Hf₀.₅Zr₀.₅O₂ in the polar orthorhombic (Pca2₁) phase with anion-site N (6.25%) and compensating vacancies on 3.12% of the O sites, no applied stress, random alloy modelled by one Hf₁₆Zr₁₆O₅₈N₄ SQS, single-domain, axis convention: 1 the longest axis, 3 parallel to P on the fluorite-referenced branch / r2SCAN meta-GGA (remark: not checked against measurements) / 31 component of the piezoelectric strain tensor d -1.0 pm/V / 32 component of the piezoelectric strain tensor d -2.4 pm/V / 15 component of the piezoelectric strain tensor d -1.1 pm/V / 24 component of the piezoelectric strain tensor d 12.2 pm/V
c-In₂O₃, hafnium on the indium site (Hf_In), C2 site of the In sublattice, net charge +1, 1x10^20 defects per cm^3, ignoring scattering by free electrons and holes / HSE06 (partly with r2SCAN force constants) + T-matrix and Boltzmann transport (remark: the same calculation in r2SCAN missed its lab check on dopants that give free carriers; the defect's scattering is probably a little low) / thermal conductivity (lattice part, 200 K) 20.5 W/(m K) / thermal conductivity (lattice part, 400 K) 8.98 W/(m K) / thermal conductivity (lattice part, 600 K) 6.06 W/(m K)
amorphous Al₂O₃ surface bearing 7.2 OH groups per nm², reaction Mo(CO)6 → Mo(CO)5* + CO at a full inhibitor layer of bis(dimethylamino)dimethylsilane (bound by SiMe2(NMe2)2 + H* → SiC4H12N* + C2H7N; 1.8 per nm²), surface cell area 1.11 nm², p = 10 Pa / transition-state theory on ωB97M-V//r2SCAN+rVV10 (remark: not checked against measurements; one patch of a glass that a learned potential made; the slab has a lower form; with estimated vibrations) / Ea(from adsorbed state, 250 °C) in the Arrhenius rate law 1.46 eV / decadic logarithm of the rate coefficient in s⁻¹ for reaction out of the adsorbed state at 250 °C -2.5 / lg(k_rev/s⁻¹), T = 250 °C 5.6 / log10 of the reaction probability per surface collision at 250 °C -14.4
amorphous 1:1:2 indium-gallium-zinc oxide, Zn atom (bonded to 4 O; 3.64 Å from the defect) at an O vacancy holding one H (charge +1; as H on metal; the missing O was bonded to 3 In and 1 Zn; nearest metals Zn at 1.9 Å, In at 2.2 Å, In at 2.3 Å, In at 2.7 Å and Zn at 3.6 Å) / r2SCAN meta-GGA (remark: such values missed their lab check; a learned potential made the glass; includes a lasting rearrangement of the glass) / ⁶⁷Zn C_Q 38.8 MHz / quadrupole asymmetry parameter η 0.83
Mg₂Ni₃P in R-3m, rhombohedral, relaxed using the r2SCAN functional / LAK + Boltzmann transport with a constant mean free path (remark: not checked against measurements) / transverse orbital magnetoresistance Δρ/ρ at Bλ = 100 T nm (averaged over three axes) 1.3 % / transverse orbital magnetoresistance Δρ/ρ at Bλ = 1000 T nm (averaged over three axes) 40 % / orbital LMR at B × MFP = 100 T nm (mean of three axes) 0.91 % / orbital LMR at B × MFP = 1000 T nm (mean of three axes) 24 %
near-interfacial H_i defect in a heterostructure of a-Al₂O₃ on bixbyite In₂O₃(001), d = 4.9 Å from interface 2 into a-Al₂O₃, bonding: 1 O (q = +1), 2 Al (q = -1) / HSE06 hybrid DFT (remark: one site in one model; one charge is only metastable; this method missed its lab check; includes rebonding) / mass-weighted displacement ΔQ between charge states +1 and -1 11.7 amu^½ Å
α-cristobalite SiO2(101) with 4.9 single silanols per nm², etch step (*NH)2(*O)SiF + H2O(g) → (*NH)2SiF(OH) + *OH (H2O breaking the Si-O back bond; NH in place of two of the site's O neighbours), 1.63 nm² cell / r2SCAN+rVV10 / Si-O distance at the transition state (a bond that the reaction forms) 1.77 Å / O-H distance at the transition state (a bond that the reaction forms) 1.30 Å / scissile O–H bond length in the transition structure 1.13 Å / scissile Si–O bond length in the transition structure 2.07 Å / lower bound on the imaginary frequency of the transition state 776 1/cm
P21/c monoclinic Hf₀.₅Zr₀.₅O₂ with 3.12% Y and 3.12% Gd cation-site substitution and 1.56% compensating O-site vacancies, fully relaxed Hf₁₅Zr₁₅YGdO₆₃ supercell, one special quasi-random structure / r2SCAN+rVV10 / effective coordination number around Y 6.8 / average bond length lav of Y 2.271 Å / effective coordination number around Hf 6.6 / average bond length lav of Hf 2.123 Å / effective coordination number around Zr 6.6 / average bond length lav of Zr 2.138 Å
tetragonal perovskite PbTiO₃, molybdenum on the titanium site (Mo_Ti) / G₀W₀@r2SCAN + r2SCAN relaxation energies (remark: less sure for a partly filled d or f shell; the host's gap is unsure; not converged with the cell's size; not checked against measurements) / (+/2+) double donor level above the valence band 2.04 eV
gas-phase dissociative electron attachment e⁻ + Zn(NHMe)2 → Zn(NHMe) + NHMe⁻ / PBE0-D3(BJ)//ωB97X-D3(BJ) (remark: not checked against measurements) / thermochemical onset at 0 K 2.83 eV
the reaction Ir(C2H4)2Cp(g) + 5/2 HCHO(g) → Ir(s) + 9/2 C2H4(g) + 5/2 CO(g) / optB88-vdW//rev-vdW-DF2 (remark: this method missed its lab check, putting depositions too far uphill) / electronic contribution to the reaction energy 0.59 eV / reaction free energy at 200 °C with each gas at 1 bar -2.29 eV / reaction free energy at 300 °C with each gas at 1 bar -2.85 eV / reaction free energy at 400 °C with each gas at 1 bar -3.41 eV
a-InGaZnO₄ cooled at a rate of 3 × 10¹² K/s, O atom (bonded to 1 In, 1 Ga and 1 Zn; 3.46 Å from the defect) at interstitial H (charge -1; as H on metal; nearest metals Zn at 1.6 Å, Zn at 1.7 Å, Ga at 2.7 Å, In at 2.9 Å and In at 3.3 Å) / HSE06 on r2SCAN geometries (remark: such values missed their lab check; a learned potential made the glass; usually not the lowest form at this charge) / C_Q (e²qQ/h) of ¹⁷O 5.67 MHz
zincblende AlAs in F-43m, cubic, germanium on the aluminum site (Ge_Al) / r2SCAN meta-GGA (remark: this charge state isn't settled) / nearest-neighbour Ge–As distance, charge state 0 2.52 Å / distance of the Ge atom from the lattice site, charge 0 0.07 Å
hydrolytic cleavage in water of the germanium–hydrogen bond of germanium modeled as a GeH(GeH₃)₂–H cluster, pure water, 3 explicit water molecules added, direct reaction, no adduct formed / ωB97M-V/SMD//B3LYP-D4 (remark: this method missed its lab check) / G_rel of the reactant complex (RC) at 25 °C, with the infinitely separated reactants set to zero 21.0 kJ mol⁻¹ / Gibbs energy of the activated complex minus that of the isolated reactants at 25 °C (Ge–O formation and Ge–H rupture with 4-fold hydrogen transfer) 189.2 kJ mol⁻¹ / Gibbs free energy of the product complex relative to the separated reactants at 25 °C 21.7 kJ mol⁻¹
HfZrO₄ in Pc, monoclinic, aluminum–hydrogen defect pair (Al_Hf–Hᵢ), polar orthorhombic phase, Hf and Zr in alternate (001) planes, charge 0, C1 symmetry, local vibrational mode: the 2nd highest of 2, a bend or wag of H across its bond to O / r2SCAN meta-GGA / vibrational frequency in the harmonic approximation 1094 1/cm / harmonic wavenumber with deuterium substituted for the hydrogen atom of the defect 804 1/cm / harmonic vibrational frequency with ¹⁸O substituted for ¹⁶O at an O site 0.98 Å from the defect H atom 1092 1/cm
gas-phase reaction Ca(OiPr)2 → CaH(OiPr) + Me2CO / ωB97M(2)//ωB97M-V (remark: not checked against measurements; the saddle lies below the separated products) / ΔH‡_298K for a single step 125.6 kJ mol⁻¹